First-principles data

SCAN0 run on In3GaSbAs3 (Amm2) finished: volume = 28 Å³ per atom